crystal  symmetry  case  method  result
SnPtTe4  P2/m  -1.2% uniaxial strain along [010]  PBE  D(E) averaged from about 0.2 eV below to about 0.2 eV above EF 0.338 states/eV per atom; energy difference ΔE with respect to the unstrained lattice 0.915 meV/atom; applied uniaxial stress (σ > 0 for tension) -0.837 GPa
InGaSe2  R3m  -0.8% biaxial strain in the (0001) plane  PBE+D3(BJ)  cell parameter a 3.865 Å; c-axis lattice parameter 24.50 Å; density ρ 5.382 g cm⁻³; average distance from each atom to its closest neighbor 2.565 Å; minimum first-shell coordination distance d_min of In 2.621 Å; d_max from In to its first coordination shell 2.626 Å